1. O monovacancy near the interface of HfO2-capped, In-terminated InP(001), 3.3 Å into the amorphous HfO2 from interface 1, the upper cation-terminated (001) face of InP against HfO2, at a site bonded to 4 Hf: DFT (r2SCAN) (remark: one site in one model; one charge is only metastable; the same calculation in HSE06 missed its lab check) transition level above valence band of InP (+1/0) 1.71 eV
2. P vacancy near the Al2O3/In-terminated InP(001) interface, 4.9 Å into the InP from interface 2, the lower cation-terminated (001) face of InP against Al2O3, at a site bonded to 4 In: DFT (r2SCAN) (remark: one site in one model; a metastable level in HSE06; the same calculation in HSE06 missed its lab check) transition level above valence band of InP (+3/+2) 0.33 eV, transition level above valence band of InP (+1/0) 0.81 eV, transition level above valence band of InP (0/-1) 0.67 eV